PET-MAD (a learned potential) run on Σ3 twist (110) grain boundary in Mo with S in hole 3 and S for its tight atom finished: segregation energy per defect = -0.546 eV, excess volume = 0.969 Å
r²SCAN (VASP) run on O2 on clean Au(111) finished: O2 dissociation barrier = 1.4 eV, O2 dissociative adsorption energy = -0.35 eV, work function before O2 arrives = 5.31 eV
r²SCAN (our DFT code, unrelaxed) run on sample 2 of the junction between amorphous Ti0.50Si0.50 and the underlying Si with one C atom in an interstice of the film (site 3, coordination shell of 1 Ti and 4 Si) finished: segregation energy from the bulk = 0.131 eV, shift of the electron barrier = 0.00798 eV
PET-MAD (a learned potential) run on (11-22) grain boundary in ruthenium with sulfur replacing the host atom at the more open site finished: segregation energy per defect = 0.221 eV, excess volume = 0.739 Å